First-principles data

a single F atom adsorbed on the Se side of free-standing 2H Janus MoSSe monolayer was studied in r²SCAN+rVV10 (remark: not checked against measurements), where its binding energy of the free neutral atom to the sheet (positive if bound) equals 1.54 eV.